Simulation summary

## MgPt2Te2 [R-3m]
r²SCAN results
shear modulus μ: 35 GPa
Young's modulus: 93 GPa

## CeNi3 [R-3m]
r²SCAN+rVV10 results
shear modulus μ: 55 GPa
Young's modulus: 147 GPa

## Ta9Sn2C6 [Cm], without spin polarization
r²SCAN results
shear modulus μ: 123 GPa
Young's modulus: 308 GPa

## Zn3(OH)2Se2 [Fdd2]
r²SCAN+rVV10 results
shear modulus μ: 22 GPa
Young's modulus: 60 GPa